Ir5Rh4Co in P4/mmm | PBEsol+DMFT | max. long-lived d moment (PM state): 0.644 Bohr magnetons | largest unscreened (instantaneous) d-shell local moment: 1.617 Bohr magnetons
TiRu2NiAlSi in I4mm | PBEsol+DMFT | max. long-lived d moment (PM state): 0.081 Bohr magnetons | largest unscreened (instantaneous) d-shell local moment: 1.562 Bohr magnetons | quasi-particle mass in units of the bare band mass: 1.151
MnNiSe3 in R-3 | PBEsol+DMFT (remark: not the ground state) | max. long-lived d moment (PM state): 2.767 Bohr magnetons | largest unscreened (instantaneous) d-shell local moment: 3.117 Bohr magnetons
RuRhCo(110) in I4mm, film thickness 9.3 Å | PBEsol+DMFT | max. long-lived d moment (PM state): 0.851 Bohr magnetons | largest unscreened (instantaneous) d-shell local moment: 1.687 Bohr magnetons | quasi-particle mass in units of the bare band mass: 1.671
TaRhCuGa in F-43m | PBEsol+DMFT | max. long-lived d moment (PM state): 0.000 Bohr magnetons | largest unscreened (instantaneous) d-shell local moment: 1.223 Bohr magnetons
TiCrIrZn in F-43m | PBEsol+DMFT | max. long-lived d moment (PM state): 3.104 Bohr magnetons | largest unscreened (instantaneous) d-shell local moment: 3.406 Bohr magnetons
YMnGeO5 in P-1, substitutional Sb impurity at the Ge site, 1/4 substitution | PBEsol+DMFT | max. long-lived d moment (PM state): 4.829 Bohr magnetons | largest unscreened (instantaneous) d-shell local moment: 4.847 Bohr magnetons
stannite Cu2HgSiTe4, substitutional Pd impurity at the Hg site, 1/4 substitution | PBEsol+DMFT | max. long-lived d moment (PM state): 0.042 Bohr magnetons | largest unscreened (instantaneous) d-shell local moment: 0.479 Bohr magnetons